Computed values

Within PBEsol on r2SCAN+rVV10 geometries, anatase TiO2 ((101) film at +3% biaxial strain, space group C2/m, the ideal anatase cell's axes) (remark: this method missed its lab check) is found to have an electronic contribution to the permittivity along a of 7.12, an ε^∞_bb of 6.54 and an optical permittivity ε_∞ along c of 6.27.